Calculations on the (001) surface of rock-salt PbSe in Fm-3m (15.4 Å film) with SCAN yield a valence band maximum below the vacuum level of 4.6 eV.
Calculations on a 2D sheet of gallium monosulfide (GaS) in P-6m2, hexagonal (4 layers) with PBE+D3(BJ) yield a valence band maximum below the vacuum level of 5.7 eV. Experiment gives GaS (P63/mmc) an ionisation energy of 6.5 eV.
With revPBE, we obtain for the (10-10) wurtzite mercury(II) telluride surface (12.0 Å film) a valence band maximum below the vacuum level of 4.7 eV. In the lab, HgTe (F-43m) shows an ionisation energy of 5.5 eV (photoelectric threshold).
Calculations on the (100) surface of GeSi4 in C2/m (5.6 Å film, hydrogen-capped) with DFT (PBE) yield a valence band maximum below the vacuum level of 5.1 eV.
Calculations on the (1 0 0) Al2GaAsSb2 surface in Imm2, orthorhombic (4.2 Å film) with HSE03 yield a valence band maximum below the vacuum level of 5.5 eV.
Calculations on a 2D sheet of BiCdO2Cl in P21/m, monoclinic (1 layer) with PBE+D3(BJ) yield a valence band maximum below the vacuum level of 6.9 eV.
Calculations on the (1 0 1) surface plane of bismuth oxyselenide (Bi2O2Se) in I4/mmm, tetragonal (3.7 Å film) with LAK yield a valence band maximum below the vacuum level of 5.3 eV. In experiments on Bi2O2Se (I4/mmm), the ionisation energy is 5.1 eV (n-type, valence band level).
With DFT (PBE), we obtain for the (1 0 0) Ga2AlPAs2 surface in Imm2, orthorhombic (4.0 Å film) a valence band maximum below the vacuum level of 5.5 eV.
Calculations on the (10-10) alpha-disodium disulfide surface (17.7 Å film) with DFT-LDA yield a valence band maximum below the vacuum level of 4.0 eV.
Calculations on the (1 1 0) TlCsClBr surface in P4mm, tetragonal (3.4 Å film) with HSE06@PBE yield a valence band maximum below the vacuum level of 5.9 eV.
Calculations on the (100) surface of YSc4N5 in C2/m (18.6 Å film) with DFT (PBE) yield a valence band maximum below the vacuum level of 3.5 eV.
With rev-vdW-DF2, we obtain for a 2D sheet of MoSSe in P3m1, trigonal (2 layers) a valence band maximum below the vacuum level of 6.0 eV.
Calculations on the (0 1 0) AlGa3P2As2 surface in Cm, monoclinic (4.0 Å film) with HSE06@PBE yield a valence band maximum below the vacuum level of 5.9 eV.
With DFT (PBE), we obtain for the (11-20) Cs2BrCl surface in R-3m, rhombohedral (10.0 Å film) a valence band maximum below the vacuum level of 5.3 eV.
Calculations on the (1 0 0) beta-gallium sesquioxide surface in C2/m, monoclinic (18.2 Å film) with DFT (PBE) yield a valence band maximum below the vacuum level of 7.0 eV.
With BLYP, we obtain for a (111) film of Na2S (about 11 Å thick, with Li for the outermost Na) a valence band maximum below the vacuum level of 4.7 eV.
With DFT (PBE), we obtain for the (100) surface of BaCO3 in C2/m (6.7 Å film) a valence band maximum below the vacuum level of 5.3 eV.
Calculations on the (010) surface of Ag2S in Cmcm (14.8 Å film) with HSE06@PBE yield a valence band maximum below the vacuum level of 6.3 eV.
With DFT-LDA, we obtain for a (110) thin film of BPC2 (about 11 Å thick ({112} on the underlying tetragonal axes), with Ga for the outermost B) a valence band maximum below the vacuum level of 5.0 eV.
Calculations on the (1 0 0) Ga3PBi2 surface in Imm2, orthorhombic (8.5 Å film) with r²SCAN+SOC yield a valence band maximum below the vacuum level of 4.4 eV.
Calculations on the (11-20) surface of GaAlNAs in P3m1 (7.2 Å film) with DFT (PBE) yield a valence band maximum below the vacuum level of 5.0 eV.
Calculations on a sheet of Sn2SiGeSe8 with DFT (PBE) yield a valence band maximum below the vacuum level of 5.7 eV.
With HSE06@PBE, we obtain for the (1 0 0) Al5P3As2 surface in Imm2, orthorhombic (4.0 Å film) a valence band maximum below the vacuum level of 6.3 eV.
With PBE+D3, we obtain for the (1 0 1) AlKTe2 surface in I4/mcm, tetragonal (10.7 Å film) a valence band maximum below the vacuum level of 4.8 eV.